DFT results

Task: estimate the HSE06 result for a Si dangling bond (backed by two Si and one Ge, a model of the Pb1 centre) with added H near the interface of SiO2 on Si0.75Ge0.25(001) coherently strained to Si (depth in Si0.75Ge0.25 = 1.0 Å, relative to interface 1) (remark: one site in one model; a lower structure may be missing; this method missed its lab check).
Answer: passivation reaction energy relative to H2 molecules, with the Fermi level at Si0.75Ge0.25 midgap (negative if exothermic) -1.06 eV

Q: What does r2SCAN give for an As vacancy complexed with 2 H near the Al2O3/As-terminated In0.5Ga0.5As(001) heterointerface (1.1 Å into the In0.5Ga0.5As from its upper (001) interface with Al2O3, arsenic-terminated (interface 1)) (remark: one site in one model; not checked against measurements)?
A: The passivation reaction energy relative to H2 molecules, with the Fermi level at In0.5Ga0.5As midgap (negative if exothermic) is -0.48 eV.